Computed values

| Compound | Symmetry | System | Method | Result |
|---|---|---|---|---|
| Co3Al3Si | R-3m | Ga substituting for Si, 1 in 4 | DFT-HSE06 | electronic density of states near the Fermi level (within about 0.4 eV) 0.260 states/eV per atom; spin polarisation of the electronic states near the Fermi level 22.91 %; maximum local spin moment 0.697 Bohr magnetons |
| KNa2CrO4 | I-42m, tetragonal | - | AM05 | electronic density of states near the Fermi level (within about 0.4 eV) 0.338 states/eV per atom; spin polarisation of the electronic states near the Fermi level 96.75 %; maximum local spin moment 0.875 Bohr magnetons |
| MgAg2AsS4 | I-4, tetragonal | - | WC | electronic density of states near the Fermi level (within about 0.4 eV) 0.307 states/eV per atom |
| ZrPt2S2Se4 | P3m1 | As substituting for S (next to 3 Pt), 25% As | OFR2 | electronic density of states near the Fermi level (within about 0.4 eV) 0.239 states/eV per atom |